First-principles data

Hf9Ta2NbO3 in P-3m1 / PBEsol (remark: doubtful: the cell and its end members may not have kept one structure) / energy of mixing from Hf3NbO and Hf3TaO in the Pm-3m structure -0.347 meV/atom